Computed values

aqueous-phase scission of the hafnium–oxygen bond in HfF₃-OHf(OH)₃ (a molecular model for HfO₂) by the OH⁻ ion, hydrolytic pathway, 1 M etchant, 3 added explicit waters; ωB97M-V/SMD//B3LYP-D4 (remark: this method missed its lab check; includes the metal's uptake of water; the metal may hold too few waters; forms with a further bridge, which can be much lower, were left out); electronic energy of the pre-reaction complex with respect to the separated reactants: -277.8 kJ mol⁻¹; ΔE‡ for Hf–O cleavage relative to separated reactants: -210.3 kJ mol⁻¹; electronic energy ΔE of the product complex referenced to the free reactants: -224.3 kJ mol⁻¹
monolayer GaS on a polar monolayer of CuBiP2S6, √3×√3 on 1×1 cells, rotated by 30°, the polar layer strained to fit, the polar layer's dipole away from GaS, which lies on its side without the Cu; rev-vdW-DF2 (remark: not checked against measurements); absolute VBM position (referenced to the vacuum above): -6.266 eV; EC − E_vac,top: -4.312 eV
lone Co adatom at a step of Ir(100) whose edge runs along a close-packed row; PBEsol (remark: the same calculation in r2SCAN+rVV10 missed its lab check on metal adatoms); atomic adsorption energy at the ascending step edge, relative to the free atom (negative if bound): -5.906 eV
a regular Si-Si bond with added F near the interface of SiO2 on Si0.5Ge0.5(001) strained to Si, 1.6 Å into the Si0.5Ge0.5 from interface 1; TASK (remark: one site in one model; a metastable level in HSE06; the passivant doesn't stay bonded at the defect; its depth differs with its charge; the same calculation in HSE06 missed its lab check); thermodynamic charge-state transition energy (+1/0) from the valence band top of Si₀.₅Ge₀.₅: 0.03 eV; thermodynamic charge-state transition energy (0/-1) from the valence band top of Si₀.₅Ge₀.₅: 0.12 eV
wurtzite GaN [P63mc], Rh on Ga's site, charge +1, spin 1/2, about C1 symmetry; r²SCAN on HSE06 geometries; net spin magnetization summed over all Ga sites: 0.04 electrons; net spin magnetization summed over all N sites: 0.40 electrons; net spin magnetization summed over all Rh sites: 0.55 electrons
Ti(0001) with adsorbed GeH₄ and no other surface species or termination layer, coverage 0.84 per nm², reacted: split into GeH (on Ti) and 3 × H (on Ti), 3 Ge-H bonds opened; r²SCAN+rVV10 (remark: this method missed its lab check; the slab's magnetism is unchecked; the slab's magnetism is probably much exaggerated); reaction energy for chemisorption from the gas, with reaction at the surface (negative = exothermic): -5.26 eV
MgZn3Se4 [P-43m], interstitial W, an ordered alloy; DD-RSH-CAM (remark: a lower state may be missing; this method missed its lab check on levels); luminescence band width at 300 K for capture of an electron by the defect with charge +3: 0.29 eV
V_O–NH complex near the o-Hf₀.₅Zr₀.₅O₂(100)/a-SiO₂ interface, 0.3 Å from interface 1, on the orthorhombic Hf₀.₅Zr₀.₅O₂ side; TASK (remark: one site in one model; a metastable level in HSE06; the same calculation in HSE06 missed its lab check); ε(+1/0) − E_VBM (orthorhombic Hf₀.₅Zr₀.₅O₂): 0.27 eV
hydroxylated monoclinic HfO2(-111), with 2.3 terminal OH and 2.3 bridging OH per nm², N atom (in C8H24N4Ta; bonded to 2 C and Ta, and to Hf of the surface) of the adsorbed product of the step O-H* + Ta(NMe2)5 → O-Ta(NMe2)4* + HNMe2, coverage 0.76 per nm²; PBEsol ΔSCF on r²SCAN+rVV10 geometries (remark: its lab check passed, but had no case like this; the product may have lower forms); N 1s binding energy (referenced to the vacuum level of the adsorbate-free surface, calibrated to one measured line): 402.93 eV
pristine Ru(0001), band of the antisymmetric Mo-O stretch of O bonded to Mo and Ru (one mode per cell) at the reacting site before the step MoO2Cl* → MoO2* + Cl* (earlier: MoO2Cl2 dissociates at its bond to Cl), 1.0 nm² per periodic cell; r²SCAN+rVV10; average length of the bonds undergoing the stretching vibration: 1.778 Å; k∥ (Cartesian, interatomic, along the bond): 28.6 eV/Å²
bare Co(0001) surface, N atom (bonded to 3 H, and to Co of the surface) of intact adsorbed NH3, adsorption density 1.19 nm⁻²; r²SCAN on r²SCAN+rVV10 geometries; Bader charge on N in the ground state: -1.21 e; Bader charge on core-ionised N, counting the hole's positive charge: -1.33 e; adsorbate Bader electron gain in the core-hole state (overstates charge transfer): 0.47
[Pt(C₂H₆NO)(H₂O)₂]+ in aqueous media, square planar, singlet, ligand bound by 1 alcohol O and 1 amine N; ligand, in any protonation state: ethanolamine; B3LYP-D4/C-PCM with no outer waters; highest harmonic frequency: 3785 1/cm
NiSi2 [Fm-3m], Rh on Si's site, rich limits set by the pure elements or spontaneous vacancies, ignoring other compounds; PBEsol on r²SCAN geometries (remark: not checked against measurements; may not be converged with the cell's size); heat of solution of bulk rhodium at the Ni-rich limit: -1.60 eV; heat of solution of bulk rhodium at the Si-rich limit: -0.92 eV
(100)-oriented HfF₄ surface, ligand transfer F* + Al(CH3)3 → CH3* + AlF(CH3)2, which hands CH3 to a top Hf atom (originally bonded to 6 F; already with 2 CH3 in place of as many F), 1.52 nm² slab cell; RPBE//r²SCAN+rVV10 (remark: r2SCAN+rVV10 missed its lab check on barriers; a higher saddle may lie on the way; a lower path may exist; the barrier may be largely the molecule's release from another site; the saddle covers only part of the step; the saddle may be that of another motion); energy barrier from the adsorbed state: 1.76 eV; ETS relative to the separated reactants: 1.83 eV
trigonal Ni₂Al₃ [P-3m1, #164], substitutional Fe on the Ni site (FeNi); r2SCAN (remark: not checked against measurements); solution energy of Fe relative to bulk Fe and bulk Ni: 1.60 eV
gas-phase ligand exchange between SnCl₄ and Al(N(CH₃)₂)3 to form Sn(N(CH₃)₂)Cl₃ and Al(N(CH₃)₂)2Cl; ωB97M-V//ωB97X-D3(BJ) (remark: not checked against measurements); enthalpy of reaction at 298 K: -19.4 kJ mol⁻¹; molar Gibbs energy change on reaction at 100 °C and a pressure of 1 bar: -31.9 kJ mol⁻¹; molar Gibbs energy change on reaction at 200 °C and a pressure of 1 bar: -34.9 kJ mol⁻¹; molar Gibbs energy change on reaction at 300 °C and a pressure of 1 bar: -37.9 kJ mol⁻¹; molar Gibbs energy change on reaction at 400 °C and a pressure of 1 bar: -40.9 kJ mol⁻¹